DFT results

Task: estimate the SevenNet-l3i5 (machine-learned potential) result for 2H-AgAlO₂ (under 8 GPa) (remark: doubtful: it includes the strain energy of another functional's geometry).
Answer: enthalpy relative to the I4mm structure -968.7 meV/atom